DFT results

Task: estimate the PET-MAD-S 1.6 (machine-learned potential) result for La substituting for Sc (12-fold site) in Sc3AsTe (P21/m) (1 in 18).
Answer: energy of substitution -0.29 eV

Task: estimate the TM result for a Bi_Sn center (11-fold site) in Sc2Rh3Sn2 (No. 160) (site fraction 1/8) (remark: doubtful: it includes the strain energy of another functional's geometry).
Answer: energy of substitution 0.40 eV

Q: What does r2SCAN+D3(BJ) give for a P_O center (site 2 of 5) in B-type lutetium oxide (site fraction 1/18) (remark: doubtful: it includes the strain energy of another functional's geometry)?
A: The energy of substitution is 7.86 eV.

Q: What does HSE give for Au substituting for Pd in Hf4PdGa (P4/mcc) (1 in 4) (remark: doubtful: it includes the strain energy of another functional's geometry)?
A: The energy of substitution is 0.59 eV.

Q: What does GAM give for a Ga_Pt center in PtZn7 (No. 225) (site fraction 1/4)?
A: The energy of substitution is 1.40 eV.

Task: estimate the r2SCAN+D3(BJ) result for O substituting for Br in vacancy-ordered double perovskite Cs2TeBr6 (Fm-3m) (1 in 24).
Answer: energy of substitution 1.05 eV

Q: What does r²SCAN give for a Sc_Au center in L12 AuCu3 (No. 221) (site fraction 1/8) (remark: doubtful)?
A: The energy of substitution is -0.28 eV.

Task: estimate the HSE result for a Sn_Ge center in beta-molybdenum digermanide (site fraction 1/18).
Answer: energy of substitution 0.87 eV

Q: What does PET-MAD-S 1.6 (machine-learned potential) give for a Hg_Al center in La2Ni4AlP3 (No. 115) (site fraction 1/4)?
A: The energy of substitution is 1.52 eV.

Task: estimate the GGA-PBEsol result for a Sb_P center in monoclinic lithium barium phosphate (site fraction 1/6).
Answer: energy of substitution 5.92 eV

Task: estimate the GGA-PBEsol result for a Sn_Ga center (next to 3 As and 1 P) in ordered GaP0.125As0.875 (No. 121) (site fraction 1/16) (remark: doubtful).
Answer: energy of substitution 1.28 eV

Q: What does r²SCAN give for P substituting for Zn in Cu2ZnSnS4 (I-4) (1 in 4)?
A: The energy of substitution is 3.78 eV.

Task: estimate the r²SCAN result for a Cu_Pt center in PtPdSn4 (No. 123) (site fraction 1/4).
Answer: energy of substitution 1.55 eV

Task: estimate the r²SCAN result for B substituting for C in Hf4AuZnC2 (P-6m2) (1 in 8).
Answer: energy of substitution 1.24 eV

Task: estimate the GGA-PBEsol result for a Bi_Hg center (site 2 of 3) in ordered Hg0.6Zn0.4Se (No. 8) (site fraction 1/9) (remark: doubtful).
Answer: energy of substitution 0.41 eV

Q: What does GGA-PBEsol give for a Rh_Cu center in T′-phase lanthanum cuprate (site fraction 1/5)?
A: The energy of substitution is 0.63 eV.